Computed values

Q: What does r²SCAN-L give for Sr2CdSi in Amm2?
A: The formation energy per atom is -0.35 eV/atom.

Q: What does DFT-PBEsol give for InSnCu2 in P-6m2 (1/1 superlattice)?
A: The atomic volume is 18.1 Å3/atom.